DFT results

bare W(110), reaction HfCp(NMe2)3 → C11H22HfN3* + H* (by C-H scission; HfCp(NMe2)3 = (cyclopentadienyl)tris(dimethylamido)hafnium) at a full inhibitor layer of CF3COOH (bound by CF3COOH → C2OF3* + O* + ½ H2; 3.4 per nm²), 1.48 nm² cell / r2SCAN+rVV10 / Bader atomic charge of the W atom taking part in the reaction, at the transition state 0.42 e / Bader atomic charge of the C atom taking part in the reaction, at the transition state 0.49 e / Bader atomic charge of the H atom taking part in the reaction, at the transition state -0.19 e